crystal & space group & system & functional & result \\
\hline
C20H10N4S2 & P-1 & - & rVV10 & calculated E$_g$^dir 0.842 eV \\
ZnPt$_2$Ge$_2$ & P$\bar{3}$m1 & external pressure of 6 GPa & PET-MAD-S 1.6 (machine-learned potential) & V/N 16.2 A^3/atom \\
Sc2Cu2Sn & P4/mbm & - & r2SCAN & reflectivity at 589 nm 52.24 %; optical constant n at 589 nm 3.433; imaginary refractive index (589 nm) 3.017; optical constant n at 193 nm 1.585; imaginary refractive index (193 nm) 2.304 \\
VNb$_{11}$ & Cmmm & - & PET-OMat-S (machine-learned potential) & lowest zone-centre optic mode frequency (negative when imaginary) 99.48 cm^-1 \\